| compound | system | method | distance from the Sc atom to its nearest neighbour, N (charge 0) [Å] | displacement of the Sc atom from the lattice site (charge 0) [Å] | distance from the Sc atom to its nearest neighbour, N (charge -1) [Å] | displacement of the Sc atom from the lattice site (charge -1) [Å] | distance from the Sc atom to its nearest neighbour, N (charge -2) [Å] | displacement of the Sc atom from the lattice site (charge -2) [Å] |
|---|---|---|---|---|---|---|---|---|
| beta-Si₃N₄ | Sc(Si) center | DFT (r2SCAN) | 1.97 | 0.14 | 1.99 | 0.14 | 2.00 | 0.31 |